{"formula": "V7Co", "sg": "I4/mmm", "xc": "MACE-MPA-0 (machine-learned potential)", "bulk elastic modulus [GPa]": 205}
{"formula": "La3YCo2In2", "sg": "Cm", "xc": "PET-OMat-S (machine-learned potential)", "bulk elastic modulus [GPa]": 45}
{"formula": "HfTi2N", "sg": "Cmmm", "xc": "MACE-MPA-0 (machine-learned potential)", "bulk elastic modulus [GPa]": 147}
{"formula": "NpS", "sg": "Fm-3m", "xc": "SevenNet-l3i5 (machine-learned potential)", "bulk elastic modulus [GPa]": 89}
{"formula": "V5RuFe4", "sg": "P4/mmm", "xc": "MACE-MPA-0 (machine-learned potential)", "bulk elastic modulus [GPa]": 180}
{"formula": "CaAsP2", "sg": "P-1", "xc": "PET-OMAD-S (machine-learned potential)", "bulk elastic modulus [GPa]": 51}
{"formula": "ScAgHfS4", "sg": "Imma", "xc": "PET-OMat-S (machine-learned potential)", "bulk elastic modulus [GPa]": 70}
{"formula": "ZrTi2Ni4Si4", "sg": "Immm", "xc": "PET-OMat-S (machine-learned potential)", "bulk elastic modulus [GPa]": 166}
{"formula": "ordered Sc0.5In0.5N", "sg": "P3m1", "xc": "MACE-MPA-0 (machine-learned potential)", "bulk elastic modulus [GPa]": 116}
{"formula": "Cd3Zn2Se3TeS", "sg": "Cm", "xc": "PET-OMat-S (machine-learned potential)", "bulk elastic modulus [GPa]": 46}
{"formula": "SrCaZnN2", "sg": "I4mm", "xc": "SevenNet-0 (machine-learned potential)", "bulk elastic modulus [GPa]": 63}
{"formula": "In8TeS2Se5", "sg": "Pm", "xc": "rVV10", "bulk elastic modulus [GPa]": 27}
{"formula": "CoNi3Cu2", "sg": "P3m1", "xc": "EAM (force field)", "bulk elastic modulus [GPa]": 151}
{"formula": "Zr3Fe2Au", "sg": "P4/mmm", "xc": "MACE-MPA-0 (machine-learned potential)", "bulk elastic modulus [GPa]": 134}
{"formula": "CaIn2PbBr6", "sg": "R3", "xc": "r2SCAN", "bulk elastic modulus [GPa]": 19}
{"formula": "TaCu2", "sg": "P6/mmm", "xc": "PET-OMat-S (machine-learned potential)", "bulk elastic modulus [GPa]": 170}